polar Pca2₁ ZrO<sub>2</sub> containing Gd on 12.5% of cation sites together with compensating O-site vacancies on 3.12% of O sites, (111) film, +2% biaxial strain, one Zr<sub>28</sub>Gd<sub>4</sub>O<sub>62</sub> SQS by r²SCAN+rVV10 (remark: the polar phase is strongly distorted; a more distorted form of the stress-free polar phase is lower) => volume per cation site 35.65 Å3, ⟨δ<sub>polar</sub>⟩ of the anions from fluorite sites 0.207 Å, mean in-plane stress (tensile positive) 5.5 GPa